Calculated properties

We ran r²SCAN on LuScN2 (R-3m, No. 166) and found that its mass per unit volume is 8.31 g/cm³, its energy relative to competing phases is 25 meV/atom and its cohesive energy is 6.56 eV/atom.